PET-OMat-S (machine-learned potential) gives trigonal VMoP2 in P3m1 a C44 of 196.3 GPa, a ν_VRH of 0.215, a longitudinal sound velocity v_l (polycrystalline) of 7.579 km s⁻¹, an aggregate shear-wave velocity V_S of 4.568 km s⁻¹ and a θ_D from elastic constants of 625.4 K. PBE gives cubic RhCuAl2 in Fm-3m a C44 of 95.41 GPa and a ν_VRH of 0.356.